First-principles data

## CoPd2Ni3 (C2), -2% uniaxial strain along [001]
EAM (force field) results
cell volume per atom: 12.5 Å3/atom